First-principles data

crystal, case, method, calculated maximum bandgap in the neighbourhood of the Fermi energy [eV], calculated energy separation between the highest filled and lowest empty states [eV]
orthorhombic perovskite zinc metagermanate, "germanium-site titanium (Ti_Ge), substituted fraction x = 1/8", HSE, 4.320, 4.320